First-principles data

Crystal & Case & Method & Remark & Distance from the attacked P to the leaving O [Å] & Distance from the attacked P to the molecule's Br [Å] & Distance from the molecule's Br to the transferred H [Å] & Distance from the leaving O to the transferred H [Å] \\
\hline
glassy phosphosilicate network of composition Si$_{32}$P$_4$O$_{74}$ with 0.125 P atoms per Si & reaction P-O + HBr → P-Br + H-O of one molecule with one P-O bond, product state for one 1.6 Å P–O bond chosen for a low-energy transition state, attacked P bonded to 4 O, leaving O bonded to 2 P with a bond angle of 133° & r²SCAN+rVV10 & the glass is a bond-switching model & 2.88 & 2.17 & 3.33 & 1.01 \\